Computed values

Y3Ni3Fe2O12 in Ia-3d
functional: r²SCAN+U
largest atomic moment: 3.94 μB
magnetisation: 0.05 T
lead of parallel spins over the best other order: -183 meV per magnetic atom

Zn$_{3}$NiTe$_{5}$ in P3
functional: r²SCAN+rVV10
remark: the magnetic order is undecided
net moment: 0.01 μB per atom

CeMnCl3F3 in Cc
functional: a test of r²SCAN+U's magnetic order (no splitting calculated)
remark: not an altermagnet
mean altermagnetic splitting in HSE06: 0.000 eV

Y$_{3}$B in R$\bar{3}$m
functional: r²SCAN
density: 4.63 g/cm³
energy above competing phases: 61 meV/atom
cohesive energy: 4.81 eV/atom
states at Fermi level: 0.60 per eV per atom

Ti$_{3}$FeCo$_{4}$B$_{2}$ in P4/mbm, compare: mixture
functional: BEEF-vdW
formation energy in BEEF-vdW: -0.516 eV per atom
spread of the formation energy over BEEF-vdW's ensemble: 0.062 eV per atom
spread of the energy above the mixture of its competing phases: 53 meV per atom
share of the ensemble in which it lies below the mixture of its competing phases: 68 %

chalcopyrite-type LiPN$_{2}$
functional: diffusion Monte Carlo on cohesion (with LDA's fixed nodes)
cohesive energy by diffusion Monte Carlo: 4.58 eV per atom

LiBaInP₂ in I4̄m2, #119
functional: HSEsol
calculated band gap: 1.07 eV

Nb$_{2}$Mo$_{2}$O$_{11}$ in Cm
functional: r²SCAN
net moment: 0.00 μB per atom

Be$_{15}$SiB$_{2}$C$_{6}$ in P$\bar{4}$m2
functional: HSE06
calculated least direct gap: 1.17 eV

K$_{3}$BN$_{2}$ in P6$_{3}$/mmc, spin polarization neglected
functional: r²SCAN
energy of formation: -0.57 eV per atom

SeO in Ama2
functional: r²SCAN+rVV10
volume: 17.6 Å³ per atom

KTlBr$_{4}$(001) surface in Pnna
functional: r²SCAN+rVV10
surface energy: 0.14 J/m²

Zr2GeO6 in P21/c
functional: r²SCAN
energy of formation: -3.10 eV per atom

HfSnMoTe$_{6}$ in P1
functional: r²SCAN+rVV10
energy of formation: -0.44 eV per atom

Ag$_{2}$TaSbO$_{6}$ in C2/m
functional: r²SCAN+rVV10
volume: 11.8 Å³ per atom

La$_{4}$BeAl$_{2}$SiO$_{12}$ in I4/mmm
functional: HSE06
calculated band gap: 4.80 eV

Ca2Mn2N3H in Cmcm
functional: r²SCAN
density: 4.01 g/cm³
energy above competing phases: 72 meV/atom
cohesive energy: 4.20 eV/atom

NiAs-type VTe in P63/mmc, transition: Néel
functional: HSE06 fit to orders
mean-field Néel temperature by the fit to orders in HSE06: 965 K
Curie-Weiss temperature by the fit to orders in HSE06: -788 K
magnon bandwidth by the fit to orders in HSE06: 171 meV
magnon speed by the fit to orders in HSE06: 63.5 km/s
experimental value: VTe (phase not stated): Curie-Weiss temperature 0 K

TbZrVO$_{6}$ in P2/c
functional: r²SCAN
density: 6.11 g/cm³
energy above competing phases: 40 meV/atom

SrMn$_{2}$Co$_{2}$Ge$_{3}$ in P4mm
functional: r²SCAN
calculated band gap: 0.00 eV

WNiRu in P2$_{1}$/m
functional: r²SCAN
volume: 13.3 Å³ per atom

Ba$_{2}$SrTi$_{2}$S$_{6}$ in I4/mmm
functional: HSE06
net moment: 0.00 μB per atom

Rb$_{3}$Cr$_{2}$Se$_{4}$ in C2/c
functional: r²SCAN+rVV10
remark: the magnetic order is undecided
net moment: 0.78 μB per atom

La$_{3}$SnTe$_{2}$ in P$\bar{3}$m1
functional: r²SCAN
net moment: 0.00 μB per atom